At the RPBE//rev-vdW-DF2 level, CH$_{2}$NH* on Si-terminated Mo$_{3}$Si(110) (remark: the same calculation in rev-vdW-DF2 missed its lab check on binding energies) shows a harmonic free energy of adsorption at 10 Pa (200 °C) of 0.43 eV, a harmonic free energy of adsorption at 10 Pa (300 °C) of 0.70 eV and a harmonic free energy of adsorption at 10 Pa (400 °C) of 0.97 eV.
At the PBEsol level, B$_{\mathrm{Ge}}$ in diamond-cubic Ge [No. 227] (defect charge of -1) (remark: from a small supercell, whose images affect the defect strongly; the host's gap nearly or wholly closes in this functional) shows an on-site force constant of B (in any direction) of 10.9 eV/Å².